First-principles data

Within ωB97X-D3(BJ), the insertion reaction WF6 + GeH2 → W(GeH2F)F5 in the gas phase is found to have a q_Hirshfeld(W) in the product of 0.83 e and a q_Hirshfeld(Ge) in the product of 0.34 e.